Within rev-vdW-DF2, atomic molybdenum adsorbed as a layer on Si-terminated Mo5Si3(110) (slab area 1.01 × 10⁻¹⁴ cm² per cell) (remark: lies above a mixture of thinner and denser layers in rev-vdW-DF2) is found to have a work function at a coverage of 4.0 per nm² of 4.20 eV, an adsorbate Bader charge, averaged over the adlayer, at 4.0 adsorbates/nm² of 0.10 e, a work function at a coverage of 6.0 per nm² of 4.42 eV, an adsorbate Bader charge, averaged over the adlayer, at 6.0 adsorbates/nm² of 0.07 e, a work function at a coverage of 8.0 per nm² of 4.06 eV and an adsorbate Bader charge, averaged over the adlayer, at 8.0 adsorbates/nm² of 0.07 e.

The reaction WCl5 → WCl5* (between the inhibitors) at a full inhibitor layer of butanethiol (bound by BuSH → C4H9* + S* + ½ H2; 2.7 per nm²) on bare W(110) slab (1.48 nm² of surface per supercell) was studied in optB88-vdW//r2SCAN+rVV10 (remark: not checked against measurements; the inhibitors move aside, over an unknown barrier), where its energy of the adsorbed products relative to the separated reactants equals -2.24 eV.

scandium-doped zinc blende AlN, 41.7 at.% on the cation sublattice (stress-free, Al28Sc20N48 SQS supercell, one configuration) was studied in HSE06 on r2SCAN+rVV10 geometries (remark: not checked against measurements), where its energy relative to the wurtzite-type (B4) structure equals 56.4 meV per formula unit.

Within r2SCAN+rVV10, charge-compensated Y-doped tetragonal HfO2 (P42/nmc) with Y on 12.5% of cation sites and vacancies on 3.12% of O sites (stress-free, Hf28Y4O62 SQS supercell, one configuration) (remark: the tetragonal cell is distorted, and is tetragonal only on average) is found to have a V per cation of 33.37 Å³.

Within r2SCAN-D4//ωB97X-D3(BJ), gaseous SeMe(vinyl) (name: methyl(vinyl)selenium) (remark: not checked against measurements; the ion is at best metastable) is found to have an adiabatic electron affinity for forming the anion as weakly bound fragments of -0.25 eV and a VDE (anion optimizes to a loose complex of fragments) of 2.17 eV.

Within rev-vdW-DF2, the reaction Ti(N(CH3)2)2(C2H5)Cl* + H* → Ti(N(CH3)2)2Cl* + C2H6* on Al-terminated γ-TiAl(110) (remark: this method puts whole depositions too far uphill) is found to have a reaction energy with each species adsorbed separately of -0.21 eV.

Within a mean-field microkinetic model on optB88-vdW//rev-vdW-DF2 (worse than guessing on published processes), CoAl thermal ALD on Al/Co-terminated CoAl(110) using sequential Co2(CO)8, Al(N(CH3)2)3 and H2 pulses (doses: 10 Pa for 2 s then 100 Pa for 10 s then 100 Pa for 10 s, with 5 s purges) (remark: this model missed its lab check; growth from the precursor alone may be false; the model has no sink for the precursor's carbon, so any that stays limits growth; unlimited, CVD-like growth from an endless supply of gas, off the film's composition, with solid C favoured) is found to have a net Al gain per ALD cycle at a substrate temperature of 400 °C of 380 atoms/nm² and a net Co gain per ALD cycle at a substrate temperature of 400 °C of 160000 atoms/nm².

Within TASK on r2SCAN geometries, diamond (Fd-3m) with N_C defects at a concentration of 2.8×10²¹ cm⁻³ (site fraction 1.56%) (non-SOC calculation, ordered array of charge-neutral dopants, undoped r2SCAN cell parameters, dopant point group 3m) (remark: not checked against measurements; one dopant per cell can't show mixed charge states) is found to have a number of itinerant carriers in the host bands per dopant of 0.00.